CuIrLaCa [Amm2] was studied in DFT (r2SCAN), where its R at λ = 450 nm equals 50 %, its R at λ = 550 nm equals 50 %, its R at λ = 633 nm equals 49 % and its R at λ = 650 nm equals 50 %.
Within DFT (r2SCAN), SrCaZn2 [Amm2] is found to have a R at λ = 450 nm of 59 %, a R at λ = 550 nm of 65 %, a R at λ = 633 nm of 71 % and a R at λ = 650 nm of 73 %.
Within DFT (r2SCAN), AgPdHf [P4/nmm] is found to have a R at λ = 450 nm of 45 %, a R at λ = 550 nm of 44 %, a R at λ = 633 nm of 43 % and a R at λ = 650 nm of 43 %.
RhZrSi [P21/m] was studied in DFT (r2SCAN), where its R at λ = 450 nm equals 51 %, its R at λ = 550 nm equals 52 %, its R at λ = 633 nm equals 52 % and its R at λ = 650 nm equals 52 %.
Ni2RuPd [P4/mmm] was studied in DFT (r2SCAN), where its R at λ = 450 nm equals 74 %, its R at λ = 550 nm equals 76 %, its R at λ = 633 nm equals 77 % and its R at λ = 650 nm equals 78 %.
Within DFT (r2SCAN), Np2N [P-3m1] is found to have a R at λ = 450 nm of 49 %, a R at λ = 550 nm of 50 %, a R at λ = 633 nm of 51 % and a R at λ = 650 nm of 51 %.
Within DFT (r2SCAN), MgPtIn4 [Cmcm] is found to have a R at λ = 450 nm of 73 %, a R at λ = 550 nm of 73 %, a R at λ = 633 nm of 71 % and a R at λ = 650 nm of 71 %.
Within DFT (r2SCAN), PtCoSc2 [P4/mmm] is found to have a R at λ = 450 nm of 48 %, a R at λ = 550 nm of 42 %, a R at λ = 633 nm of 46 % and a R at λ = 650 nm of 47 %.
AlHf3Sc2 [Cmmm] was studied in DFT (r2SCAN), where its R at λ = 450 nm equals 51 %, its R at λ = 550 nm equals 53 %, its R at λ = 633 nm equals 62 % and its R at λ = 650 nm equals 63 %.
InZn2Pt2PdZr3 [Amm2] was studied in DFT (r2SCAN), where its R at λ = 450 nm equals 52 %, its R at λ = 550 nm equals 56 %, its R at λ = 633 nm equals 57 % and its R at λ = 650 nm equals 57 %.
Within DFT (r2SCAN), Y5AuGa2 [I4/mcm] is found to have a R at λ = 450 nm of 37 %, a R at λ = 550 nm of 54 %, a R at λ = 633 nm of 62 % and a R at λ = 650 nm of 62 %.
Rh3Ni [I4/mmm] was studied in DFT (r2SCAN), where its R at λ = 450 nm equals 73 %, its R at λ = 550 nm equals 80 %, its R at λ = 633 nm equals 81 % and its R at λ = 650 nm equals 81 %.
PtNiFeTa [Pmmm] was studied in DFT (r2SCAN), where its R at λ = 450 nm equals 58 %, its R at λ = 550 nm equals 56 %, its R at λ = 633 nm equals 60 % and its R at λ = 650 nm equals 60 %.
Bi8Ni3Sr4 [P-4m2] was studied in r²SCAN+rVV10, where its R at λ = 450 nm equals 43 %, its R at λ = 550 nm equals 53 %, its R at λ = 633 nm equals 59 % and its R at λ = 650 nm equals 61 %.
Zn5La2Si3 [P-4m2] was studied in DFT (r2SCAN), where its R at λ = 450 nm equals 63 %, its R at λ = 550 nm equals 63 %, its R at λ = 633 nm equals 65 % and its R at λ = 650 nm equals 65 %.
Within DFT (r2SCAN), Zn5Zr [P6/mmm] is found to have a R at λ = 450 nm of 43 %, a R at λ = 550 nm of 52 %, a R at λ = 633 nm of 54 % and a R at λ = 650 nm of 53 %.